First-principles data

K substituting for Ta in amorphous Ta$_{4}$N$_{5}$, mean over sites; RPBE on r2SCAN geometries (remark: not checked against measurements; a learned potential made the glass; some hops differ from the host atom's; only 1 site gave a value; sites were chosen for an easy hop of the host's atom); vacancy binding energy, E$_{b}$, with a neighbouring Ta vacancy (positive if attractive): -0.35 eV; activation energy of the vacancy hop relative to that of Ta itself (difference in barriers minus vacancy binding): 1.99 eV
Al substituting for Ta in amorphous Ta$_{50}$C$_{25}$N$_{25}$, mean over sites; DFT-r2SCAN (remark: not checked against measurements; a learned potential made the glass; only 2 sites gave a value; sites were chosen for an easy hop of the host's atom); vacancy binding energy, E$_{b}$, with a neighbouring Ta vacancy (positive if attractive): 0.36 eV
Mo on Ta's site in amorphous Ru37Ta37N26, mean over sites; RPBE on r2SCAN geometries (remark: not checked against measurements; a learned potential made the glass; some hops differ from the host atom's; only 2 sites gave a value; sites were chosen for an easy hop of the host's atom); vacancy binding energy, E$_{b}$, with a neighbouring Ta vacancy (positive if attractive): -0.02 eV; activation energy of the vacancy hop relative to that of Ta itself (difference in barriers minus vacancy binding): 0.07 eV
Mo substituting for Ta in amorphous Ta$_{2}$N, mean over sites; DFT-r2SCAN (remark: not checked against measurements; a learned potential made the glass; sites were chosen for an easy hop of the host's atom); vacancy binding energy, E$_{b}$, with a neighbouring Ta vacancy (positive if attractive): -0.14 eV; barrier to jump into a neighbouring Ta vacancy: 0.50 eV; activation energy of the vacancy hop relative to that of Ta itself (difference in barriers minus vacancy binding): -0.03 eV
Sn substituting for Ta in amorphous Ta$_{50}$C$_{25}$N$_{25}$, mean over sites; DFT-r2SCAN (remark: not checked against measurements; a learned potential made the glass; only 1 site gave a value; sites were chosen for an easy hop of the host's atom); vacancy binding energy, E$_{b}$, with a neighbouring Ta vacancy (positive if attractive): 0.15 eV; barrier to jump into a neighbouring Ta vacancy: 0.10 eV; activation energy of the vacancy hop relative to that of Ta itself (difference in barriers minus vacancy binding): -1.04 eV
Ti substituting for Ta in amorphous TaC, mean over sites; PBEsol on r2SCAN geometries (remark: not checked against measurements; a learned potential made the glass; sites were chosen for an easy hop of the host's atom); vacancy binding energy, E$_{b}$, with a neighbouring Ta vacancy (positive if attractive): -0.09 eV; barrier to jump into a neighbouring Ta vacancy: 0.96 eV; activation energy of the vacancy hop relative to that of Ta itself (difference in barriers minus vacancy binding): -0.44 eV
Ru substituting for Ta in amorphous Ir$_{45}$Ta$_{55}$, mean over sites; RPBE on r2SCAN geometries (remark: not checked against measurements; a learned potential made the glass; only 2 sites gave a value; sites were chosen for an easy hop of the host's atom); vacancy binding energy, E$_{b}$, with a neighbouring Ta vacancy (positive if attractive): -0.78 eV; barrier to jump into a neighbouring Ta vacancy: 0.70 eV
Zn substituting for Ta in amorphous Ta$_{2}$N, mean over sites; DFT-r2SCAN (remark: not checked against measurements; a learned potential made the glass; only 1 site gave a value; sites were chosen for an easy hop of the host's atom); vacancy binding energy, E$_{b}$, with a neighbouring Ta vacancy (positive if attractive): 0.32 eV
Al substituting for Ta in amorphous Ta$_{2}$N, mean over sites; DFT-r2SCAN (remark: not checked against measurements; a learned potential made the glass; sites were chosen for an easy hop of the host's atom); vacancy binding energy, E$_{b}$, with a neighbouring Ta vacancy (positive if attractive): 0.03 eV; barrier to jump into a neighbouring Ta vacancy: 0.43 eV; activation energy of the vacancy hop relative to that of Ta itself (difference in barriers minus vacancy binding): -0.39 eV
Ti on Ta's site in amorphous Cu50Ta50, mean over sites; PBEsol on r2SCAN geometries (remark: not checked against measurements; a learned potential made the glass; only 2 sites gave a value; sites were chosen for an easy hop of the host's atom); vacancy binding energy, E$_{b}$, with a neighbouring Ta vacancy (positive if attractive): 0.09 eV; barrier to jump into a neighbouring Ta vacancy: 0.18 eV
K on Ta's site in amorphous TaN, mean over sites; PBEsol on r2SCAN geometries (remark: not checked against measurements; a learned potential made the glass; some hops differ from the host atom's; some hops don't start from their lowest state; only 2 sites gave a value; sites were chosen for an easy hop of the host's atom); vacancy binding energy, E$_{b}$, with a neighbouring Ta vacancy (positive if attractive): 1.57 eV
B substituting for Ta in amorphous Ta$_{50}$Si$_{20}$N$_{30}$, mean over sites; PBEsol on r2SCAN geometries (remark: not checked against measurements; a learned potential made the glass; some hops differ from the host atom's; sites were chosen for an easy hop of the host's atom); vacancy binding energy, E$_{b}$, with a neighbouring Ta vacancy (positive if attractive): -0.10 eV; activation energy of the vacancy hop relative to that of Ta itself (difference in barriers minus vacancy binding): -0.81 eV